Computed values

melilite-type Sr2ZnGe2OS6, (201) slab, S termination above S, from the bulk band edges
functional: HSE
CBM depth below vacuum: 3.53 eV

HoBi2O4Cl in P4/mmm, (102) surface, ending in O over O and Bi, from the bulk band edges
functional: HSE
remark: 4f levels left out
CBM depth below vacuum: 4.00 eV